According to r2SCAN+rVV10, a top Sn atom (originally bonded to 6 F) carrying 1 H (the surface has 1 F fewer) on SnF4(001) (1.65 nm² cell) (remark: a state may be metastable) has a Bader charge of the Sn atom of 2.50 e, an outward displacement of the Sn atom of 0.13 Å, a length of the Sn atom's shortest bond to the surface of 2.07 Å and a number of the Sn atom's remaining bonds to the surface of 4. At the r2SCAN+rVV10 level, a top Sn atom (originally bonded to 5 O) carrying 2 CH3COO (the surface has 2 H on its O atoms) on bare rutile SnO2(110) (1.29 nm² cell) (remark: a state may be metastable; sensitive to the slab's thickness) shows a Bader charge of the Sn atom of 2.58 e, a total Bader charge of the ligands of -1.27 e, an outward displacement of the Sn atom of 0.94 Å, a length of the Sn atom's shortest bond to the surface of 2.08 Å and a number of the Sn atom's remaining bonds to the surface of 4. At the r2SCAN+rVV10 level, the Sn(As) defect in InAs (remark: this charge state isn't settled) shows a Bader charge of the Sn atom (defect charge +1) of -0.15 e. At the DFT (r2SCAN) level, Sn on Mg's site in rutile MgF2 (space group P42/mnm) shows a Bader charge of the Sn atom (defect charge +2) of 2.87 e, a Bader charge of the Sn atom (defect charge +1) of 2.29 e, a Bader charge of the Sn atom (defect charge 0) of 1.68 e and a Bader charge of the Sn atom (defect charge -1) of 1.02 e.